Calculated properties

calcium zinc bismuth antimonide CaZnBiSb (I4/mmm, No. 139), -0.5% biaxial strain in the (100) plane by DFT (r2SCAN) -> unit cell dimension c 21.89 Å, mass per unit volume 6.764 g cm⁻³, average nearest-neighbour interatomic distance 3.004 Å, shortest bond length from Sb to its first coordination sphere 2.770 Å, largest Sb–ligand distance in the first coordination shell 2.783 Å, strain perpendicular to the (100) plane 0.365 %
Co-Au-Sn compound Co3Au3Sn2 (Pm, No. 6), -1% uniaxial strain along [010] by HSE12s -> DOS within ~0.4 eV of EF 0.248 states/eV per atom, maximum local spin moment 1.998 Bohr magnetons